Calculated properties

compound, space group, system, functional, remark, result
"a-HfO2 surface, F surface density 6.7 nm⁻²", -, "reaction Hf(OCH3)3* + F* → Hf vacancy + HfF(OCH3)3(g) at a top Hf atom (originally bonded to 5 F and 1 O), surface area of 1.19 nm² per cell", HSE06-D3(BJ)//r²SCAN+rVV10, "not checked against measurements; one patch of a glass that a learned potential made; the surface is metastable, as it has a lower form", desorption energy of the etch product 4.93 eV
tungsten carbide (WC), No. 187, "free-standing (0001) nanofilm (thickness 1.28 nm), 9 atomic planes thick, tungsten outermost on each side", RPBE on rescaled r²SCAN geometries, -, density of states at the Fermi level 0.189 states/(eV atom)
"H2 adsorbed on hydroxylated α-Al2O3(0001), with 15.3 bridging OH per nm²", -, "coverage 0.73 per nm², intact", r²SCAN+rVV10, -, deformation energy of the surface 0.00 eV; deformation energy of the adsorbate 0.00 eV; interaction energy of the deformed adsorbate and surface -0.09 eV; nonlocal dispersion term of the adsorption energy -0.04 eV; zero-point energy change on adsorption 0.07 eV; highest harmonic wavenumber of the adsorbate 4327 cm-1
amorphous In-Ga-Zn-O (In:Ga:Zn = 2:2:1), -, "In atom (bonded to 6 O; to 5 O without the defect; 3.57 Å from the defect) at interstitial H (charge -1; as H on metal; nearest metals In at 1.8 Å, In at 2.1 Å, Ga at 3.3 Å, Zn at 3.4 Å and In at 3.6 Å)", r2SCAN meta-GGA, "such values missed their lab check, which had only other elements; a learned potential made the glass; usually not the lowest form at this charge", quadrupole coupling C_Q of ¹¹⁵In -311 MHz; field-gradient asymmetry η 0.40